Calculated properties

TaNbSbO7F (Amm2, No. 38); mBJ; electron effective mass: 0.37 electron masses
Nb16FeCo15Si16 (I-43m, No. 217); r2SCAN meta-GGA; largest spin moment on one atom: 0.991 μB
VMoP2 (P-3m1), neutral V vacancy, 36-atom cell; TASK; density of states within about 0.4 eV of the Fermi level: 0.439 states/eV per atom
Ba2Pt4InSn (P-3m1, No. 164), neutral Pt-site vacancy (next to 3 In and 3 Pt), relative to the pure elements, supercell of 32 atoms; DFT (PBEsol); formation energy: 0.69 eV
Ba4Rh2AuZn (P-6m2); r2SCAN meta-GGA; lattice constant a: 4.552 Å; lattice constant c: 16.99 Å
Y2CS (R-3m, No. 166), neutral S-site vacancy, relative to the pure elements, supercell of 28 atoms; DFT (PBEsol); formation energy: 4.40 eV
(100)-oriented Y2Cr2CSi2 surface (C2/m, No. 12), slab thickness = 4.3 Å; HSE06 hybrid DFT; density of states within about 0.2 eV of the Fermi level: 0.298 states/eV per atom; spin polarisation near the Fermi level: 31.82 %; largest spin moment on one atom: 3.105 μB
(100)-oriented Mn5Al surface (Cmmm, No. 65), slab thickness = 7.8 Å; DFT (PBEsol) (remark: doubtful); mean distance to the nearest neighbour: 2.329 Å; distance between the film's outermost nuclei: 6.497 Å; shortest distance between two atoms: 2.257 Å
Ca2Au3Zn4Al (P-4m2, No. 115), neutral Al on the Au site (5-fold site), 30-site supercell; HSE06 hybrid DFT; density of states within about 0.4 eV of the Fermi level: 0.357 states/eV per atom
SnGe2SiSe7S (P1); r2SCAN meta-GGA; theoretical band gap: 2.08 eV
indium bismuthide (InBi) (P4/nmm, No. 129), (101)-oriented surface, slab thickness = 10.4 Å; SevenNet-l3i5 (machine-learned potential); surface energy: 0.25 J/m²
ZrNi3Ge2 (P63/mmc, No. 194); HSE06 hybrid DFT; theoretical band gap: 0.00 eV
In2Ga3As4Sb (I-4m2), (100) surface, 8.4 Å film; DFT (PBEsol); ionization energy: 4.51 eV
Pt2Sn3 (P63/mmc, No. 194); DFT-LDA; density of states within about 0.4 eV of the Fermi level: 0.322 states/eV per atom
Nb2WMo, (110) film, about 9 Å thick; DFT (PBEsol); lattice constant a: 4.523 Å; lattice constant b: 6.396 Å; mean distance to the nearest neighbour: 2.708 Å; height between the outermost atoms: 6.700 Å
CrRu3 (P63/mmc, No. 194); LAK; volume: 13.5 Å³ per atom
Ta2WCu (P4/mmm, No. 123); DFT (PBEsol); density of states within about 0.2 eV of the Fermi level: 0.860 states/eV per atom; mean Fermi velocity: 3.180 10⁵ m/s; shear modulus (Hill average): 71.86 GPa; Young's modulus (Hill average): 194.8 GPa; elastic constant C11: 323.1 GPa; elastic constant C12: 207.2 GPa
(10-10)-oriented ZrNi3Zn2 surface (P-3m1, No. 164), slab thickness = 7.2 Å; r2SCAN meta-GGA; work function: 3.45 eV
C40 chromium disilicide, Cl-on-Si substitution, sublattice concentration 1/18; BEEF-vdW; substitution energy: 4.45 eV
FePt2Ni5 (Cmmm, No. 65), neutral Ni-site vacancy (site 3 of 3), relative to the pure elements, supercell of 32 atoms; PET-OMat-S (machine-learned potential); formation energy: 1.10 eV
IrCo8 (I4/mmm); PBEsol+DMFT; largest lasting moment of a d shell in the paramagnet: 0.610 μB; largest instantaneous moment of a d shell: 1.589 μB; mass enhancement of the quasiparticles: 1.941
pentavanadium octasulfide (V5S8) (C2/m, No. 12), F-on-S substitution (site 2 of 3), sublattice concentration 1/16; HSE12; theoretical widest gap near the Fermi level: 0.983 eV; theoretical gap between filled and empty levels: 0.983 eV; net spin moment of the cell: 19 μB; largest spin moment on one atom: 1.937 μB
Mg3Ag2Al7 (R-3m), neutral Mg vacancy (20-fold site), 48-atom cell; r2SCAN meta-GGA; density of states within about 0.4 eV of the Fermi level: 0.329 states/eV per atom
YSc3Al2N6 (Pm, No. 6); PET-MAD-S 1.6 (machine-learned potential); formation energy: -1.77 eV per atom